With PBEsol, we obtain for the (010) surface of Ag2NiGaF8 (Cmmm) (3.7 Å film) a DOS near E<sub>F</sub> (about ±0.2 eV) of 0.584 states/eV per atom and a maximum local spin moment of 1.290 μB.